Computed values

Q: What does r2SCAN+rVV10 with HSE06 band edges give for Ca₃AsN (100) covered by Pd₃Sn (110) (remark: this method failed a lab check: a barrier's change between two metals on one substrate)?
A: The n-type Schottky barrier is 1.26 eV and the p-type Schottky barrier is 0.368 eV.

Q: What does r2SCAN+rVV10 give for the AlF₃ (0001)/AlPO₄ (0001) interface?
A: The minimum interfacial distance is 1.75 Å.

Task: estimate the r2SCAN+rVV10 result for Fm-3m Al(100) on I41/a BaWO4(001) (remark: this method failed a lab check: work of separation).
Answer: interfacial work of separation 0.544 J m⁻²

Task: estimate the r²SCAN result for the Pt–AlP (001) interface.
Answer: specific interfacial energy -1.91 J m⁻²

Q: What does r2SCAN+rVV10 give for F-43m ErAuSn(100) on Fm-3m HoN(100)?
A: The interfacial work of separation is 0.884 J m⁻², the minimum interfacial distance is 2.23 Å and the interface dipole is 0.911 eV.

Q: What does r2SCAN+rVV10 give for the Al (111)/K₂SnCl₆ (110) interface, lattice match 3?
A: The minimum interfacial distance is 2.25 Å and the interface dipole is -0.526 eV.

Q: What does r²SCAN give for Tl₂Ge₂O₇ (C2/m)?
A: The magnetic moment is 0.0 Bohr magnetons per atom.

Task: estimate the r2SCAN+rVV10 result for V(110) on SrHfO3(001) (orthorhombic perovskite structure) (remark: this method failed a lab check: a work of adhesion's change between two substrates).
Answer: interfacial work of separation 2.46 J m⁻², work of adhesion Wad (at most 2γ_metal) 2.46 J m⁻² and wetting angle 99.2 deg

Q: What does r2SCAN+rVV10 give for the Ho (0001)/AlN (0001)A interface?
A: The minimum interfacial distance is 2.24 Å and the interface dipole is 0.300 eV.

Q: What does r2SCAN+rVV10 with HSE06 band edges give for ZnO (10-10) on Se (10-10)?
A: The VBO (ZnO − Se) is -0.865 eV and the CBO (ZnO − Se) is 0.0819 eV.

Q: What does r2SCAN+rVV10 give for the LaPb₃ (111)/BAs (111)B interface?
A: The minimum interfacial distance is 3.12 Å.

Task: estimate the r2SCAN+rVV10 result for the TmMg (111)/CdCl₂ (0001) interface.
Answer: minimum interfacial distance 2.42 Å and interface dipole -1.87 eV

Task: estimate the r2SCAN+rVV10 result for the RuAs₂ (010)/Ca₃WO₆ (001) interface.
Answer: interfacial work of separation 0.953 J m⁻², minimum interfacial distance 2.33 Å and interface dipole 1.33 eV

Q: What does r2SCAN+rVV10 give for the LiF (100)/Ca₂AsI (10-14) interface?
A: The interfacial work of separation is 0.323 J m⁻², the minimum interfacial distance is 2.38 Å and the interface dipole is -0.872 eV.

Q: What does r2SCAN+rVV10 give for the Al (100)/cubic NbN (100) interface?
A: The interfacial work of separation is 1.50 J m⁻², the minimum interfacial distance is 1.97 Å and the contact potential difference (CPD) is 1.19 eV.

Task: estimate the r2SCAN+rVV10 result for Fm-3m LiBr(100) on Pm-3m KMgH3(110), fit 2.
Answer: interfacial work of separation 0.421 J m⁻², minimum interfacial distance 1.91 Å and interface dipole 0.503 eV